Computed values

- monoclinic ZrO2 (P21/c, #14), vacancy on the zirconium sublattice (V_{Zr}), charge -1, spin 1/2, about C1 symmetry, nucleus: Zr with 7 O at 2.04 to 2.39 Å, 3.34 Å from the atom with the most spin: DFT-HSE06 (remark: the state is in doubt; the isotropic part lacks core polarization) anisotropic component (A∥ − A_iso)/2 of the ⁹¹Zr hyperfine tensor -0.20 MHz
- HfZrO4 (Pc, #7), carbon on the oxygen site (C_{O}), polar orthorhombic phase, Hf and Zr in alternate (001) planes, charge +1, spin 1/2, on the O site with 2 Hf and 2 Zr at a mean 2.19 Å, about C1 symmetry, nucleus: Zr with 7 O at 2.04 to 2.27 Å, 4.52 Å from the atom with the most spin: r2SCAN on HSE06 geometries (remark: this charge is never the stable one; the isotropic part lacks core polarization; in a test radical the isotropic part was over 25% off the all-electron value) anisotropic component (A∥ − A_iso)/2 of the ⁹¹Zr hyperfine tensor -1.10 MHz